CdN2Zr (space group No. 166) by MVS (remark: doubtful) → hole mass (harmonic mean over directions) 0.621 m_e
AuBr3Cs4 (space group No. 65) by GAM (remark: doubtful) → hole mass (harmonic mean over directions) 2.549 m_e
Rb2Na2HgAs2 (space group R-3m) by DFT (PBEsol) (remark: doubtful) → hole mass (harmonic mean over directions) 1.333 m_e
Ag2TlPO4 (space group I-42m) by r2SCAN meta-GGA → hole mass (harmonic mean over directions) 1.385 m_e
Br6HfTl2 (space group No. 12) by DFT (PBEsol) → hole mass (harmonic mean over directions) 1.307 m_e
HgP2 (space group No. 33) by optB88-vdW → hole mass (harmonic mean over directions) 0.465 m_e
I3K2Na (space group No. 164) by r2SCAN meta-GGA → hole mass (harmonic mean over directions) 1.087 m_e
GeSSe (space group No. 24) by DFT (PBEsol) (remark: doubtful) → hole mass (harmonic mean over directions) 0.481 m_e
Ag2GeHgSTe3 (space group No. 8) by r2SCAN meta-GGA → hole mass (harmonic mean over directions) 0.154 m_e, highest zone-centre vibration of the computed cell 362.0 cm⁻¹, energy of mixing from Ag2HgGeS4 and Ag2HgGeTe4 in the I-42m structure 9.344 meV/atom
As4CdHgSr4 (space group No. 8) by r2SCAN meta-GGA → hole mass (harmonic mean over directions) 0.253 m_e, highest zone-centre vibration of the computed cell 178.0 cm⁻¹, energy of mixing from Sr2CdAs2 and Sr2HgAs2 in the Cmc21 structure 0.022 meV/atom
As4Mg2SiSn (space group No. 82) by r2SCAN+D3(BJ)-ATM → hole mass (harmonic mean over directions) 0.308 m_e
GeNbRh (space group No. 216) by r2SCAN meta-GGA → hole mass (harmonic mean over directions) 0.427 m_e